Calculated properties

Within scalar-relativistic r2SCAN, a single gas-phase pair of neutral Si and Xe atoms (lowest electronic state found, the interaction energy over the bare nuclei's repulsion) (remark: not checked against measurements) is found to have a screening function φ(0.25 Å) of 0.183, a screening function φ(0.3 Å) of 0.147, a screening function φ(0.35 Å) of 0.118, a screening function φ(0.4 Å) of 0.0949, a screening function φ(0.45 Å) of 0.0774 and a screening function φ(0.5 Å) of 0.0643.

Within scalar-relativistic r2SCAN, an isolated pair of neutral Cu and Pd atoms (lowest electronic state found, the interaction energy over the bare nuclei's repulsion) (remark: not checked against measurements) is found to have a screening function φ(1.3 Å) of 0.00215, a screening function φ(1.4 Å) of 0.00139, a screening function φ(1.5 Å) of 0.000849, a screening function φ(1.6 Å) of 0.000477, a screening function φ(1.8 Å) of 4.6e-05 and a screening function φ(2 Å) of -0.000147.

an isolated pair of neutral Be and Ar atoms (lowest electronic state found, the interaction energy over the bare nuclei's repulsion) was studied in scalar-relativistic r2SCAN (remark: not checked against measurements), where its screening function φ(0.7 Å) equals 0.0663, its screening function φ(0.8 Å) equals 0.0517, its screening function φ(0.9 Å) equals 0.0388, its screening function φ(1 Å) equals 0.0284, its screening function φ(1.1 Å) equals 0.0205 and its screening function φ(1.2 Å) equals 0.0148.

a single gas-phase pair of neutral Ca and Zn atoms (lowest electronic state found, the interaction energy over the bare nuclei's repulsion) was studied in scalar-relativistic r2SCAN (remark: not checked against measurements), where its screening function φ(0.2 Å) equals 0.257, its screening function φ(0.25 Å) equals 0.196, its screening function φ(0.3 Å) equals 0.152, its screening function φ(0.35 Å) equals 0.120, its screening function φ(0.4 Å) equals 0.0974 and its screening function φ(0.45 Å) equals 0.0803.

Within scalar-relativistic r2SCAN, a single gas-phase pair of neutral N and As atoms (lowest electronic state found, the interaction energy over the bare nuclei's repulsion) (remark: not checked against measurements) is found to have a screening function φ(0.9 Å) of 0.0158, a screening function φ(1 Å) of 0.00963, a screening function φ(1.1 Å) of 0.00514, a screening function φ(1.2 Å) of 0.00205, a screening function φ(1.3 Å) of 1.03e-05 and a screening function φ(1.4 Å) of -0.00125.

Within scalar-relativistic r2SCAN, a single gas-phase pair of neutral Ge and Rb atoms (lowest electronic state found, the interaction energy over the bare nuclei's repulsion) (remark: not checked against measurements) is found to have a screening function φ(0.3 Å) of 0.135, a screening function φ(0.35 Å) of 0.106, a screening function φ(0.4 Å) of 0.0845, a screening function φ(0.45 Å) of 0.0678, a screening function φ(0.5 Å) of 0.0552 and a screening function φ(0.6 Å) of 0.0377.

Within scalar-relativistic r2SCAN, a single gas-phase pair of neutral Mg and Rh atoms (lowest electronic state found, the interaction energy over the bare nuclei's repulsion) (remark: not checked against measurements) is found to have a screening function φ(0.5 Å) of 0.0670, a screening function φ(0.6 Å) of 0.0454, a screening function φ(0.7 Å) of 0.0319, a screening function φ(0.8 Å) of 0.0229, a screening function φ(0.9 Å) of 0.0164 and a screening function φ(1 Å) of 0.0115.

Within scalar-relativistic r2SCAN, a single gas-phase pair of neutral S and Cr atoms (lowest electronic state found, the interaction energy over the bare nuclei's repulsion) (remark: not checked against measurements) is found to have a screening function φ(1.1 Å) of 0.00810, a screening function φ(1.2 Å) of 0.00559, a screening function φ(1.3 Å) of 0.00363, a screening function φ(1.4 Å) of 0.00218, a screening function φ(1.5 Å) of 0.00106 and a screening function φ(1.6 Å) of 0.000226.